- ZnHF [#216]: PET-MAD-S 1.6 (machine-learned potential) E_f -0.9 eV atom⁻¹
- PdIrSi [#189]: PET-OMat-S (machine-learned potential) E_f -0.6 eV atom⁻¹
- ordered Ge₁.₅Sn₁.₅N₄ [#6]: PET-OMat-S (machine-learned potential) E_f 0.1 eV atom⁻¹
- Bi₂TiFeO₆ [#38]: r2SCAN E_f -1.9 eV atom⁻¹
- ordered Sr₀.₅Ca₀.₅TiO₃ [#123]: PW91 E_f -3.3 eV atom⁻¹
- Hf₄CN₃ [#221]: PBEsol (remark: doubtful: it includes the strain energy of another functional's geometry) E_f -1.8 eV atom⁻¹
- CaSrHf2O6 [P4/mmm]: MACE-MPA-0 (machine-learned potential) E_f -3.5 eV atom⁻¹
- KAuS₅ [#72]: PBE E_f -0.3 eV atom⁻¹
- Re₃Bi₂S₃ [#189]: PBE (remark: doubtful: it includes the strain energy of another functional's geometry) E_f 0.6 eV atom⁻¹
- ordered InSe₀.₂₅S₀.₇₅ [#156]: PBEsol (remark: doubtful: it includes the strain energy of another functional's geometry) E_f -0.6 eV atom⁻¹
- Ag₂PdAl [#216]: vdW-DF E_f -0.2 eV atom⁻¹
- MgSn₃O₄ [#99]: MACE-MPA-0+D3(BJ) (machine-learned potential) E_f -1.7 eV atom⁻¹